Calculated properties

TASK run on near-interfacial V_O defect containing 2 added H atoms, a-HfO2 on a-InGa3Zn2O8, 2.5 Å from interface 1 on the amorphous InGa3Zn2O8 side (remark: one site in one model; one charge is only metastable; includes a wider rearrangement of the stack; the same calculation in HSE06 missed its lab check) finished: transition level above valence band of amorphous InGa3Zn2O8 (+2/+1) = 3.96 eV